Simulation summary

Ga4AlBAs6 (P3m1), -1% biaxial strain in the (11-20) plane | DFT (PBEsol) | energy relative to the unstrained structure: 2.165 meV/atom | average in-plane stress (σxx + σyy)/2 (tensile > 0): -1.618 GPa
Zn2SiO4-V, -1.5% isotropic strain within the (001) plane | PET-OMAD-S (machine-learned potential) | energy relative to the unstrained structure: 4.005 meV/atom | average in-plane stress (σxx + σyy)/2 (tensile > 0): -4.443 GPa
orthorhombic Fe5Al6 intermetallic (Immm, #71), +1% (010) biaxial strain, out-of-plane dimension fixed | DFT (PBEsol) (remark: doubtful) | energy relative to the unstrained structure: 2.654 meV/atom
Cu (Fm-3m), -1.5% uniaxial strain along [001] | EAM (force field) | energy relative to the unstrained structure: 0.538 meV/atom | uniaxial stress σ (positive in tension): -0.947 GPa
orthorhombic MoPd intermetallic (Pmma, #51), +1.5% isotropic strain within the (100) plane | PET-OMAD-S (machine-learned potential) | energy relative to the unstrained structure: 8.357 meV/atom | average in-plane stress (σxx + σyy)/2 (tensile > 0): 5.851 GPa
monoclinic Mg6Zn3HgS2Te8 (Cm, #8), +1% isotropic strain within the (100) plane | PET-MAD-S 1.6+D3(BJ) (machine-learned potential) | energy relative to the unstrained structure: 1.400 meV/atom | average in-plane stress (σxx + σyy)/2 (tensile > 0): 0.744 GPa
monoclinic Ba3Cu6SiGe2 (C2/m, #12), +2.25% isotropic strain within the (001) plane | hybrid DFT (HSE06) (remark: doubtful) | energy relative to the unstrained structure: 10.59 meV/atom
orthorhombic Rb2Cu2STe (Amm2, #38), +3% strain along [010], no Poisson relaxation | DFT (r2SCAN) | energy relative to the unstrained structure: 1.824 meV/atom | uniaxial stress σ (positive in tension): 0.637 GPa
orthorhombic TiBr2Cl (Amm2, #38), -0.5% isotropic strain within the (100) plane | rev-vdW-DF2 | energy relative to the unstrained structure: 0.146 meV/atom | average in-plane stress (σxx + σyy)/2 (tensile > 0): -0.137 GPa
triclinic C14H16Cl2N2O6 (P-1, #2), +2.4% (100) biaxial strain, out-of-plane dimension fixed | rVV10 | energy relative to the unstrained structure: 1.012 meV/atom | average in-plane stress (σxx + σyy)/2 (tensile > 0): 0.657 GPa
γ-Li3PO4, +2% isotropic strain within the (010) plane | PET-OMAD-S (machine-learned potential) | energy relative to the unstrained structure: 2.683 meV/atom | average in-plane stress (σxx + σyy)/2 (tensile > 0): 2.202 GPa
trigonal ordered Sn0.375Ge0.3125Si0.3125 (P3m1, #156), +2% isotropic strain within the (0001) plane | GFN1-xTB (tight binding) | energy relative to the unstrained structure: 6.729 meV/atom | average in-plane stress (σxx + σyy)/2 (tensile > 0): 2.037 GPa